{"formula": "Li2CoF5", "sg": "C2/m", "xc": "r²SCAN+U", "ρ [g/cc]": 3.21, "signed distance to the hull of all other phases (positive above) [meV atom⁻¹]": 64}
{"formula": "Os2CuBe7Si2", "sg": "R3m", "xc": "r2SCAN", "ρ [g/cc]": 8.27, "cohesive energy E_c [eV/atom]": 4.91, "total DOS at the Fermi energy [per eV per atom]": 0.241}
{"formula": "KZn2(BO3)Cl2", "sg": "R32", "xc": "r2SCAN", "ρ [g/cc]": 2.67, "signed distance to the hull of all other phases (positive above) [meV atom⁻¹]": -10, "cohesive energy E_c [eV/atom]": 4.39}
{"formula": "double perovskite La2ZnPtO6", "xc": "r2SCAN", "ρ [g/cc]": 8.34, "signed distance to the hull of all other phases (positive above) [meV atom⁻¹]": -35, "cohesive energy E_c [eV/atom]": 5.66}
{"formula": "P2O3S2", "sg": "Pnn2", "xc": "r²SCAN+rVV10", "ρ [g/cc]": 2.24, "signed distance to the hull of all other phases (positive above) [meV atom⁻¹]": 8, "cohesive energy E_c [eV/atom]": 4.49}
{"formula": "TaO2(ClO2)", "sg": "C2", "xc": "r²SCAN+rVV10", "ρ [g/cc]": 5.28, "signed distance to the hull of all other phases (positive above) [meV atom⁻¹]": 231, "cohesive energy E_c [eV/atom]": 5.16}
{"formula": "GePBr7", "sg": "R3", "xc": "r²SCAN+rVV10", "ρ [g/cc]": 3.55, "signed distance to the hull of all other phases (positive above) [meV atom⁻¹]": 148, "cohesive energy E_c [eV/atom]": 2.40}
{"formula": "vacancy-ordered double perovskite K2PdCl6", "sg": "Fm-3m", "xc": "r²SCAN+rVV10", "ρ [g/cc]": 2.97, "signed distance to the hull of all other phases (positive above) [meV atom⁻¹]": -128, "cohesive energy E_c [eV/atom]": 3.04}
{"formula": "CsCoTiO4", "sg": "P2_1/m", "xc": "r²SCAN+rVV10", "ρ [g/cc]": 5.01, "signed distance to the hull of all other phases (positive above) [meV atom⁻¹]": 42, "cohesive energy E_c [eV/atom]": 5.51}
{"formula": "VO2(ClO2)", "sg": "C2", "xc": "r2SCAN", "ρ [g/cc]": 3.00, "signed distance to the hull of all other phases (positive above) [meV atom⁻¹]": 182, "cohesive energy E_c [eV/atom]": 4.18}
{"formula": "Pt8Si", "sg": "Cmmm", "xc": "r2SCAN", "ρ [g/cc]": 19.05, "cohesive energy E_c [eV/atom]": 5.82, "total DOS at the Fermi energy [per eV per atom]": 1.13}
{"formula": "Li4Rh", "sg": "I4/mmm", "xc": "r2SCAN", "ρ [g/cc]": 3.04, "signed distance to the hull of all other phases (positive above) [meV atom⁻¹]": 292, "cohesive energy E_c [eV/atom]": 2.13, "total DOS at the Fermi energy [per eV per atom]": 0.27}
{"formula": "Ca5Al2Sb6", "sg": "Pbam", "xc": "r2SCAN", "ρ [g/cc]": 4.29, "signed distance to the hull of all other phases (positive above) [meV atom⁻¹]": -17, "cohesive energy E_c [eV/atom]": 3.48, "lab value": "density = 4.31 g/cm³ (theoretical density from unit cell)"}
{"formula": "Sc2TaMoC4", "sg": "P6_3/mmc", "xc": "r2SCAN", "ρ [g/cc]": 7.56, "signed distance to the hull of all other phases (positive above) [meV atom⁻¹]": 3, "cohesive energy E_c [eV/atom]": 7.15, "total DOS at the Fermi energy [per eV per atom]": 0.44}
{"formula": "BaIn2Mo2O8", "sg": "R-3m", "xc": "r2SCAN", "ρ [g/cc]": 4.39, "cohesive energy E_c [eV/atom]": 5.26}
{"formula": "ordered Na0.5Li1.5ZnI4", "sg": "P-4", "xc": "r²SCAN+rVV10", "ρ [g/cc]": 3.90, "signed distance to the hull of all other phases (positive above) [meV atom⁻¹]": 30, "cohesive energy E_c [eV/atom]": 2.55}
{"formula": "SrBe(CO3)2", "sg": "C2", "xc": "r²SCAN+rVV10", "ρ [g/cc]": 3.37, "signed distance to the hull of all other phases (positive above) [meV atom⁻¹]": 32, "cohesive energy E_c [eV/atom]": 6.10}
{"formula": "B4P4N4Se3", "sg": "C2/m", "xc": "r2SCAN", "ρ [g/cc]": 2.40, "signed distance to the hull of all other phases (positive above) [meV atom⁻¹]": 17, "cohesive energy E_c [eV/atom]": 5.10}
{"formula": "K2Be2O3", "sg": "R-3m", "xc": "r²SCAN+rVV10", "ρ [g/cc]": 2.47, "signed distance to the hull of all other phases (positive above) [meV atom⁻¹]": 56, "cohesive energy E_c [eV/atom]": 4.89}
{"formula": "LuSbO4", "sg": "C2/c", "xc": "r2SCAN", "ρ [g/cc]": 8.34, "signed distance to the hull of all other phases (positive above) [meV atom⁻¹]": 43, "cohesive energy E_c [eV/atom]": 5.60}
{"formula": "ordered NaI0.25Br0.75", "sg": "Pm-3m", "xc": "r2SCAN", "ρ [g/cc]": 3.36, "signed distance to the hull of all other phases (positive above) [meV atom⁻¹]": 19, "cohesive energy E_c [eV/atom]": 2.90}
{"formula": "Cu3In3Te4I4", "sg": "P-4", "xc": "r²SCAN+rVV10", "ρ [g/cc]": 5.55, "signed distance to the hull of all other phases (positive above) [meV atom⁻¹]": 9, "cohesive energy E_c [eV/atom]": 2.98}
{"formula": "CaMgPd5", "sg": "I-4m2", "xc": "r2SCAN", "ρ [g/cc]": 8.25, "cohesive energy E_c [eV/atom]": 3.99, "total DOS at the Fermi energy [per eV per atom]": 0.352}
{"formula": "Ba2Sr", "sg": "Cmmm", "xc": "r2SCAN", "ρ [g/cc]": 3.25, "cohesive energy E_c [eV/atom]": 1.95}
{"formula": "BiSnTe", "sg": "P-3m1", "xc": "r²SCAN+rVV10", "ρ [g/cc]": 7.46, "cohesive energy E_c [eV/atom]": 3.00, "total DOS at the Fermi energy [per eV per atom]": 0.08}
{"formula": "Ca2Pd8B2H", "sg": "Cmmm", "xc": "r²SCAN+rVV10", "ρ [g/cc]": 8.19, "signed distance to the hull of all other phases (positive above) [meV atom⁻¹]": 48, "cohesive energy E_c [eV/atom]": 4.74, "total DOS at the Fermi energy [per eV per atom]": 0.25}
{"formula": "In2Te", "sg": "I4/mmm", "xc": "r²SCAN+rVV10", "ρ [g/cc]": 6.90, "signed distance to the hull of all other phases (positive above) [meV atom⁻¹]": 163, "cohesive energy E_c [eV/atom]": 2.73, "total DOS at the Fermi energy [per eV per atom]": 0.32, "lab value": "In2Te (phase not stated): density = 6.47 g/cm³"}
{"formula": "NaYS2", "sg": "R-3m", "xc": "r²SCAN+rVV10", "ρ [g/cc]": 3.27, "signed distance to the hull of all other phases (positive above) [meV atom⁻¹]": -150, "cohesive energy E_c [eV/atom]": 5.06}
{"formula": "BaNH", "sg": "P4/nmm", "xc": "r²SCAN+rVV10", "ρ [g/cc]": 5.51, "signed distance to the hull of all other phases (positive above) [meV atom⁻¹]": 114, "cohesive energy E_c [eV/atom]": 3.79}
{"formula": "PtSbTe", "sg": "P2_13", "xc": "r²SCAN+rVV10", "ρ [g/cc]": 10.40, "signed distance to the hull of all other phases (positive above) [meV atom⁻¹]": 48, "cohesive energy E_c [eV/atom]": 4.24, "total DOS at the Fermi energy [per eV per atom]": 0.43}
{"formula": "SrAlSi", "sg": "P6_3/mmc", "xc": "r2SCAN", "ρ [g/cc]": 3.16, "signed distance to the hull of all other phases (positive above) [meV atom⁻¹]": 9, "cohesive energy E_c [eV/atom]": 3.81, "total DOS at the Fermi energy [per eV per atom]": 0.38}
{"formula": "In2TaSe2", "sg": "R3m", "xc": "rev-vdW-DF2", "ρ [g/cc]": 7.70, "total DOS at the Fermi energy [per eV per atom]": 0.34}